Formula  Space group  System  Functional  Result
ZnGa₃Al₃  R3  -  r²SCAN  spin polarisation of the current, negative for the minority spin 0.00 %; lowest plasma frequency of any direction 10.50 eV; highest plasma frequency of any direction 10.71 eV; resistivity times mean free path 6.4 10⁻¹⁶ Ω m²; resistivity times mean free path, along the best axis 6.4 10⁻¹⁶ Ω m²; resistivity times mean free path, along the worst axis 6.6 10⁻¹⁶ Ω m²
Si2ON2  Cmc21  temperature: 300, grain: 20  r²SCAN  lattice thermal conductivity along c at 300 K by the Boltzmann equation in r2SCAN 98.87 W/(m K)